DFT results

hexagonal Sr₅O₁₄P₃ in P6₃/m | r2SCAN | states at the Fermi level per eV per atom of its element (Sr 4d): 0.013 | states at the Fermi level per eV per atom of its element (P 3p): 0.00 | states at the Fermi level per eV per atom of its element (O 2p): 0.095
orthorhombic ZnAu₅Y₆ in Cmmm | r2SCAN | mean Bader basin volume (Y): 15.9 Å³ | mean Bader basin volume (Au): 31.2 Å³ | mean Bader basin volume (Zn): 24.4 Å³
tetragonal Pt₂Pd₉Co in P4/mmm | r2SCAN | site moments (Co): 2.35 μB | site moments (Pt): 0.38 μB
Ti2PdSn in P4/mmm | r2SCAN | field gradient Vzz (Ti): -2.38 ×10²¹ V/m² | field gradient's asymmetry (Ti): 0.04 | quadrupole coupling size (Ti): 14.2 MHz | highest NQR line (Ti): 3.05 MHz | field gradient Vzz (Pd): -8.08 ×10²¹ V/m² | field gradient's asymmetry (Pd): 0.00
cubic MoLiFr₂F₆ in Fm-3m | r2SCAN+U | site moments (Mo): 1.78 μB | site moments (F): 0.03 μB
monoclinic LaC₂IO₆ in C2/c | r2SCAN | distance to the next valence band: 0.00 eV
tetragonal AgVTi₂ in P4/mmm | r2SCAN | magnetic moment: 0.27 μB/atom
monoclinic AuCs₄I₂Br in P2/m | r2SCAN+rVV10 | mean Bader basin volume (Cs): 41.5 Å³ | mean Bader basin volume (Au): 52.5 Å³ | mean Bader basin volume (I): 63.0 Å³ | mean Bader basin volume (Br): 49.2 Å³